Simulation summary

LaYO3 in P-3m1 by HSE06@PBE → theoretical lowest direct bandgap 5.783 eV
ZrNi3GeSi3 in Pm by DFT (PBEsol) → formation enthalpy -0.50 eV atom⁻¹
K5NaSe3 in P-62m by DFT (PBEsol) (remark: doubtful) → harmonic average of the effective mass of holes over crystal directions 1.175 m_0
Sc2CoRuO6 in C2/m by DFT (PBE) → average Ru-site bond length (6 nearest neighbors) 2.018 Å
TbCuIn in P-62m by DFT (PBEsol) → theoretical VBM–CBM gap 0.00 eV
Ir2PtCuAl4 in Pm by DFT (PBE) → volume 14.4 Å3/atom
GaTe, sheet, +0.8% biaxial strain in its plane by DFT (PBE) → mean nearest-neighbour (NN) spacing 2.595 Å, thickness excluding van der Waals radii 4.996 Å, minimum first-shell coordination distance d_min of Ga 2.477 Å, maximum distance from Ga to its first-shell neighbors 2.713 Å
Ti2CuAl3 in Cm by r2SCAN meta-GGA → electronic density of states near the Fermi level (within about 0.2 eV) 0.678 states/eV per atom
TiW2CN2 in Amm2 by DFT-LDA → volume 9.9 Å3/atom
ZnFe2Se4 in Fd-3m by DFT (PBE) → electronic density of states near the Fermi level (within about 0.4 eV) 0.883 states/eV per atom, near-EF spin polarization -71.98 %, largest on-site spin moment 0.989 μB
Au5HCl4 in I4/mmm by PBE+D3(BJ) (remark: doubtful: the gap is so narrow that the bands may be crossed or inverted) → theoretical VBM–CBM gap 0.05 eV
21R-SiC in R3m, +1.5% strain applied along the [1-100] axis by DFT (PBEsol) → me* 0.43 m_0 [experiment: unstrained SiC (phase not stated): electron mass 0.6 m_e]